Simulation summary

Formula & Method & Remark & Schottky barrier to the conduction band [eV] & Schottky barrier to the valence band [eV] \\
\hline
Im-3m Ta(111) on P-3m1 TiS2(0001) & r2SCAN+rVV10 with HSE06 band edges & this method failed a lab check: a barrier's change between two metals on one substrate & 0.247 & 0.367 \\